Computed values

An atomically thin sheet of MnPSe4 [C2/m, #12] (1-layer slab) was studied in PBEsol+DMFT, where its largest long-lived d-shell local moment in the paramagnetic state equals 2.656 μB and its largest instantaneous d-shell magnetic moment equals 3.002 μB.
An atomically thin sheet of FeCuO [P4/nmm, #129] (1-layer slab) was studied in PBEsol+DMFT (remark: not the ground state), where its largest long-lived d-shell local moment in the paramagnetic state equals 3.753 μB and its largest instantaneous d-shell magnetic moment equals 3.801 μB.
Within PBEsol+DMFT, Hf2VSe6 [R-3, #148] is found to have a largest long-lived d-shell local moment in the paramagnetic state of 1.337 μB, a largest instantaneous d-shell magnetic moment of 2.088 μB and a m*/m_band of 2.189.
Within PBEsol+DMFT, Heusler MnRu2Ga [Fm-3m, #225] (remark: not the ground state) is found to have a largest long-lived d-shell local moment in the paramagnetic state of 2.846 μB and a largest instantaneous d-shell magnetic moment of 3.170 μB.
Sb_Bi in MoBiF6 [R-3, #148] (1-in-4 replacement) was studied in PBEsol+DMFT, where its largest long-lived d-shell local moment in the paramagnetic state equals 2.879 μB and its largest instantaneous d-shell magnetic moment equals 2.970 μB.
Mn substituting for Fe in Sr3RuFe2O9 [P-3m1] (1 in 6) was studied in PBEsol+DMFT, where its largest long-lived d-shell local moment in the paramagnetic state equals 4.214 μB and its largest instantaneous d-shell magnetic moment equals 4.312 μB.
Mn_Ir (4-fold site) in Ca2Ir3PtSi4 [C222, #21] (1-in-9 replacement) was studied in PBEsol+DMFT, where its largest long-lived d-shell local moment in the paramagnetic state equals 2.582 μB and its largest instantaneous d-shell magnetic moment equals 3.010 μB.
A neutral Ir-on-Ni antisite (next to 1 Ir and 11 Ni) in IrNi8 [I4/mmm] (27-atom cell) was studied in PBEsol+DMFT, where its largest long-lived d-shell local moment in the paramagnetic state equals 0.303 μB and its largest instantaneous d-shell magnetic moment equals 1.052 μB.
An atomically thin sheet of Cr3CoTe8 [C2/m, #12] (1-layer slab) was studied in PBEsol+DMFT, where its largest long-lived d-shell local moment in the paramagnetic state equals 3.097 μB and its largest instantaneous d-shell magnetic moment equals 3.365 μB.
Au_Ge in CuAl2-type FeGe2 (1-in-16 replacement) was studied in PBEsol+DMFT, where its largest long-lived d-shell local moment in the paramagnetic state equals 0.905 μB and its largest instantaneous d-shell magnetic moment equals 1.870 μB.
Within PBEsol+DMFT, NiC2N2Se2 [C2/m, #12] is found to have a largest long-lived d-shell local moment in the paramagnetic state of 1.747 μB and a largest instantaneous d-shell magnetic moment of 1.834 μB.
Fe3B2 [P4/mbm, #127] was studied in PBEsol+DMFT, where its largest long-lived d-shell local moment in the paramagnetic state equals 1.329 μB and its largest instantaneous d-shell magnetic moment equals 2.135 μB.
Within PBEsol+DMFT, the (100) HfCo4As2 surface [P42/mnm, #136] (7.0 Å thick) is found to have a largest long-lived d-shell local moment in the paramagnetic state of 1.129 μB, a largest instantaneous d-shell magnetic moment of 1.687 μB and a m*/m_band of 2.137.
Zn_Ag (site 1 of 2) in MnAu12Ag3 [P4/mmm, #123] (1-in-6 replacement) was studied in PBEsol+DMFT, where its largest long-lived d-shell local moment in the paramagnetic state equals 3.934 μB and its largest instantaneous d-shell magnetic moment equals 4.008 μB.
Within PBEsol+DMFT, the (0001) surface of Ni3In [P63/mmc] (6.2 Å film) is found to have a largest long-lived d-shell local moment in the paramagnetic state of 0.307 μB, a largest instantaneous d-shell magnetic moment of 1.009 μB and a m*/m_band of 2.228.
V_Zn[0] (6-fold site) in NiZn2O4 [Imma, #74] (28 atoms/cell) was studied in PBEsol+DMFT, where its largest long-lived d-shell local moment in the paramagnetic state equals 0.052 μB and its largest instantaneous d-shell magnetic moment equals 1.205 μB.
the (001) Ni5SnAs2 surface [Immm, #71] (11.1 Å thick) was studied in PBEsol+DMFT, where its largest long-lived d-shell local moment in the paramagnetic state equals 0.072 μB, its largest instantaneous d-shell magnetic moment equals 0.995 μB and its m*/m_band equals 1.359.
Within PBEsol+DMFT, a neutral Na-on-Ru antisite in NaSr2RuO6 [P21/c] (40-atom cell) is found to have a largest long-lived d-shell local moment in the paramagnetic state of 0.731 μB and a largest instantaneous d-shell magnetic moment of 1.774 μB.
Within PBEsol+DMFT, Mn2GeS4 [Fd-3m, #227] is found to have a largest long-lived d-shell local moment in the paramagnetic state of 4.484 μB and a largest instantaneous d-shell magnetic moment of 4.531 μB.
Within PBEsol+DMFT, V2Fe5Pt [C222] is found to have a largest long-lived d-shell local moment in the paramagnetic state of 1.000 μB, a largest instantaneous d-shell magnetic moment of 2.049 μB and a m*/m_band of 2.053.
Within PBEsol+DMFT, Mn substituting for Si in CdSiP2 [I-42d] (1 in 10) is found to have a largest long-lived d-shell local moment in the paramagnetic state of 3.572 μB and a largest instantaneous d-shell magnetic moment of 3.790 μB.
TiCo2Al2 [I4/mmm, #139] was studied in PBEsol+DMFT, where its largest long-lived d-shell local moment in the paramagnetic state equals 0.559 μB and its largest instantaneous d-shell magnetic moment equals 1.659 μB.
Ca_Fe[0] in Ba3CaFe2O9 [P-3m1, #164] (30 atoms/cell) was studied in PBEsol+DMFT, where its largest long-lived d-shell local moment in the paramagnetic state equals 2.856 μB and its largest instantaneous d-shell magnetic moment equals 3.125 μB.
Within PBEsol+DMFT, Zr_Hf in Hf2FeIr2CuGa2 [P-4m2, #115] (with 25% zirconium) is found to have a largest long-lived d-shell local moment in the paramagnetic state of 0.780 μB and a largest instantaneous d-shell magnetic moment of 1.831 μB.
Within PBEsol+DMFT, Sn_Al in monoclinic AlNbO4 (1-in-6 replacement) is found to have a largest long-lived d-shell local moment in the paramagnetic state of 0.836 μB and a largest instantaneous d-shell magnetic moment of 1.522 μB.
A sheet of ZrV2Te6 [C2/m] (1 layer) was studied in PBEsol+DMFT, where its largest long-lived d-shell local moment in the paramagnetic state equals 1.433 μB, its largest instantaneous d-shell magnetic moment equals 2.262 μB and its m*/m_band equals 2.440.
Within PBEsol+DMFT, the (110) LaTa2Fe3 surface [P4/mmm, #123] (8.6 Å thick) is found to have a largest long-lived d-shell local moment in the paramagnetic state of 1.212 μB, a largest instantaneous d-shell magnetic moment of 2.082 μB and a m*/m_band of 2.026.
Al substituting for Si in LaMn2BSi2 [P4/mmm] (1 in 8) was studied in PBEsol+DMFT, where its largest long-lived d-shell local moment in the paramagnetic state equals 0.754 μB and its largest instantaneous d-shell magnetic moment equals 2.002 μB.
Within PBEsol+DMFT, the (100) LaRhNiSi2 surface [I-4m2, #119] (8.1 Å thick) is found to have a largest long-lived d-shell local moment in the paramagnetic state of 0.070 μB, a largest instantaneous d-shell magnetic moment of 1.161 μB and a m*/m_band of 1.098.
MgYCo2Cu2 [Imm2, #44] was studied in PBEsol+DMFT, where its largest long-lived d-shell local moment in the paramagnetic state equals 0.578 μB, its largest instantaneous d-shell magnetic moment equals 1.500 μB and its m*/m_band equals 1.984.
In substituting for Mn in Tl2MnSnCl6 [R-3] (1 in 4) was studied in PBEsol+DMFT (remark: not the ground state), where its largest long-lived d-shell local moment in the paramagnetic state equals 4.848 μB and its largest instantaneous d-shell magnetic moment equals 4.864 μB.
Within PBEsol+DMFT, ordered Hf5.5Zr0.5FeNi [Amm2, #38] is found to have a largest long-lived d-shell local moment in the paramagnetic state of 0.382 μB, a largest instantaneous d-shell magnetic moment of 1.714 μB and a m*/m_band of 1.156.